Computed values

Calculations on In₃Pd₂ (P3̄m1, trigonal) ((0001) in-plane biaxial strain of -0.8%) with PBEsol yield a lowest optical phonon at the zone centre (negative if imaginary) of 93.30 cm⁻¹.

With SevenNet-l3i5 (machine-learned potential), we obtain for Au₂InSb (Pmmm, orthorhombic) a lowest optical phonon at the zone centre (negative if imaginary) of 14.31 cm⁻¹.

Calculations on As₃PS₆ (Pm, monoclinic) with r²SCAN+D3(BJ) yield a lowest optical phonon at the zone centre (negative if imaginary) of 41.57 cm⁻¹.

With PBEsol, we obtain for ordered Zr₀.₅Ti₀.₅Si (Pmn2₁, orthorhombic) a lowest optical phonon at the zone centre (negative if imaginary) of 159.6 cm⁻¹, an electron-phonon coupling constant λ of 0.130 and an electrons' mean free path at 300 K of 15.30 nm.